gaseous Ir(Me-amd)(CO), Me-amd: N,N'-dimethylacetamidinate | ωB97X-D3(BJ) | dipole moment 4.71 D
gaseous Ru(CO)3(PF3), name: tricarbonyl(trifluorophosphine)ruthenium | ωB97M-V without VV10//ωB97X-D3(BJ) | dipole moment 1.71 D
gaseous GeHF3, name: trifluorogermane | ωB97M-V without VV10//ωB97X-D3(BJ) | dipole moment 2.57 D
gaseous SiPh(NMe2)3 | PBE0-D3(BJ) | dipole moment 0.25 D | highest occupied molecular orbital eigenvalue, ε$_{HOMO}$ -6.03 eV | calculated ΔE$_{HOMO}$-LUMO 5.56 eV | ZPVE 894.6 kJ mol⁻¹ | S°(298 K) 588 J/(mol K) | harmonic vibrational frequency of the most intense IR band 1023 cm^-1
gaseous MoO(NH2)(OH)Cl2 | ωB97X-D3(BJ) | dipole moment 2.38 D
gaseous Cr(CO)3, name: tricarbonylchromium | ωB97M-V without VV10//ωB97X-D3(BJ) (remark: a ground state's spin is unsure) | dipole moment 1.07 D
gaseous GaCl3(NCMe), name: (acetonitrile)trichlorogallium | ωB97M-V without VV10//ωB97X-D3(BJ) | dipole moment 9.53 D
gaseous InI, name: indium monoiodide | ωB97M-V without VV10//ωB97X-D3(BJ) | dipole moment 3.19 D
gaseous Mo(C5Me5)(CH2SiMe3)O2 (CH2SiMe3 has SMILES C[Si](C)(C)[CH2-]), from the crystal with space group Pnma, 4 formula units per primitive cell, hypothetical packing copied from the W analogue | rev-vdW-DF2 | dipole moment 4.95 D | Mo-O bond length (avg.) 1.725 Å | Mo-C bond length (avg.) 2.401 Å
gaseous W(CO)4(NCMe), name: (acetonitrile)tetracarbonyltungsten | ωB97M-V without VV10//ωB97X-D3(BJ) | dipole moment 10.67 D
gaseous LaCl2(SMe) | PBE0-D3(BJ) | dipole moment 1.90 D | highest occupied molecular orbital eigenvalue, ε$_{HOMO}$ -7.19 eV | calculated ΔE$_{HOMO}$-LUMO 4.85 eV | ZPVE 105.4 kJ mol⁻¹ | S°(298 K) 413 J/(mol K) | harmonic vibrational frequency of the most intense IR band 318 cm^-1
gaseous AlCl3 | ωB97X-D3(BJ) | dipole moment 0.00 D
gaseous MoH4, name: molybdenum tetrahydride | ωB97M-V without VV10//ωB97X-D3(BJ) | dipole moment 0.01 D
gaseous Hf(CH3O)3Cl | ωB97X-D3(BJ) | dipole moment 3.66 D
gaseous Rh(allyl)(CO)2 | PBE0-D3(BJ) | dipole moment 2.30 D | highest occupied molecular orbital eigenvalue, ε$_{HOMO}$ -6.64 eV | calculated ΔE$_{HOMO}$-LUMO 4.95 eV | ZPVE 229.6 kJ mol⁻¹ | S°(298 K) 391 J/(mol K) | harmonic vibrational frequency of the most intense IR band 2104 cm^-1
gaseous Al(iPrCp)3 | PBE0-D3(BJ) | dipole moment 0.60 D | highest occupied molecular orbital eigenvalue, ε$_{HOMO}$ -5.99 eV | calculated ΔE$_{HOMO}$-LUMO 5.43 eV | ZPVE 1323.3 kJ mol⁻¹ | S°(298 K) 733 J/(mol K) | harmonic vibrational frequency of the most intense IR band 824 cm^-1
gaseous ReO2(OH), name: hydroxodioxorhenium | ωB97M-V without VV10//ωB97X-D3(BJ) | dipole moment 3.82 D
gaseous RuCpI(CO)2 | ωB97X-D3(BJ) | dipole moment 5.83 D
two-atom system of uncharged Se and Zr in free space, lowest state found, positive when the dipole vector (− to +) points toward Zr | scalar-relativistic r2SCAN | μ at 0.3 Å separation -2.02 D | μ at 0.35 Å separation -0.18 D | μ at 0.4 Å separation 1.08 D | μ at 0.45 Å separation 0.60 D | μ at 0.5 Å separation 3.01 D | μ at 0.6 Å separation 2.29 D
gaseous SiClBr2I, name: dibromochloroiodosilane | ωB97M-V without VV10//ωB97X-D3(BJ) | dipole moment 0.37 D
gaseous B(CH2tBu)Cl2 | PBE0-D3(BJ) | dipole moment 1.65 D | highest occupied molecular orbital eigenvalue, ε$_{HOMO}$ -8.62 eV | calculated ΔE$_{HOMO}$-LUMO 7.24 eV | ZPVE 411.4 kJ mol⁻¹ | S°(298 K) 411 J/(mol K) | harmonic vibrational frequency of the most intense IR band 945 cm^-1
an isolated pair of neutral B and Zn atoms, lowest electronic state found, positive if the Zn end is positive | scalar-relativistic r2SCAN | μ at 0.1 Å separation -1.05 D | μ at 0.125 Å separation -0.71 D | μ at 0.15 Å separation -0.48 D | μ at 0.2 Å separation -0.49 D | μ at 0.25 Å separation -0.76 D | μ at 0.3 Å separation -1.09 D
gaseous Ti(SiH2Cl)CpCl2 | ωB97X-D3(BJ) | dipole moment 4.29 D
gaseous SbH2I | PBE0-D3(BJ) | dipole moment 1.97 D | highest occupied molecular orbital eigenvalue, ε$_{HOMO}$ -7.19 eV | calculated ΔE$_{HOMO}$-LUMO 5.08 eV | ZPVE 36.5 kJ mol⁻¹ | S°(298 K) 299 J/(mol K) | harmonic vibrational frequency of the most intense IR band 1958 cm^-1
two-atom system of uncharged Li and Al in free space, lowest state found, positive when the dipole vector (− to +) points toward Al | scalar-relativistic r2SCAN | μ at 0.6 Å separation -0.15 D | μ at 0.7 Å separation -0.47 D | μ at 0.8 Å separation -0.81 D | μ at 0.9 Å separation -1.12 D | μ at 1 Å separation -1.36 D | μ at 1.1 Å separation -1.52 D
gaseous TiHF, name: fluorohydridotitanium | ωB97M-V without VV10//ωB97X-D3(BJ) | dipole moment 3.01 D
gaseous SiH(CH3)3 | ωB97X-D3(BJ) | dipole moment 0.64 D
gaseous YEtCl2 | PBE0-D3(BJ) | dipole moment 3.23 D | highest occupied molecular orbital eigenvalue, ε$_{HOMO}$ -6.94 eV | calculated ΔE$_{HOMO}$-LUMO 4.86 eV | ZPVE 168.5 kJ mol⁻¹ | S°(298 K) 394 J/(mol K) | harmonic vibrational frequency of the most intense IR band 2578 cm^-1
gaseous 1,3,5-C6H3F3, name: 1,3,5-trifluorobenzene | ωB97M-V without VV10//ωB97X-D3(BJ) | dipole moment 0.00 D | isotropic static electronic polarizability 10.3 Å³
gaseous Ga(nPr)3 | PBE0-D3(BJ) | dipole moment 0.22 D | highest occupied molecular orbital eigenvalue, ε$_{HOMO}$ -6.77 eV | calculated ΔE$_{HOMO}$-LUMO 6.29 eV | ZPVE 734.3 kJ mol⁻¹ | S°(298 K) 507 J/(mol K) | harmonic vibrational frequency of the most intense IR band 3028 cm^-1
two-atom system of uncharged Rb and Cd in free space, lowest state found, positive when the dipole vector (− to +) points toward Cd | scalar-relativistic r2SCAN | μ at 1.3 Å separation -6.21 D | μ at 1.4 Å separation -6.60 D | μ at 1.5 Å separation -6.89 D | μ at 1.6 Å separation -7.11 D | μ at 1.8 Å separation -7.36 D | μ at 2 Å separation -7.48 D
gaseous AgF2, name: silver difluoride | ωB97M-V without VV10//ωB97X-D3(BJ) | dipole moment 0.01 D